Calculated properties

We ran GGA-PBEsol on the band of the antisymmetric Al-C stretch of CH3 bonded to Al (mixed with the rock of CH3 bonded to Al; one mode per cell) at the reacting site after the step Si-H* + AlMe3 → Si-AlMe2* + CH4 on Si(100)-(2×1)-H phase with all dimers doubly occupied as H–Si–Si–H (1.2 nm² cell) (remark: the product may have lower forms) and found that its harmonic frequency is 683 cm^-1.